Crystal & Symmetry & Functional & Result \\
\hline
CrReMn$_2$H$_2$ & C2/m, no. 12 & GGA-PBE & density 11.13 g/cm³; energy above competing phases 47 meV/atom; cohesive energy 4.03 eV/atom; states at Fermi level 0.50 per eV per atom \\
YHf$_2$N$_2$ & P$\bar{3}$m1, no. 164 & r²SCAN & density 10.39 g/cm³; cohesive energy 6.77 eV/atom; states at Fermi level 0.529 per eV per atom \\
BNI & Aem2, no. 39 & r2SCAN+rVV10 & density 4.19 g/cm³; energy above competing phases 15 meV/atom; cohesive energy 5.08 eV/atom \\
Li$_7$Rh$_6$IrB$_4$ & Cmmm, no. 65 & r²SCAN & density 6.73 g/cm³; cohesive energy 4.63 eV/atom; states at Fermi level 0.321 per eV per atom \\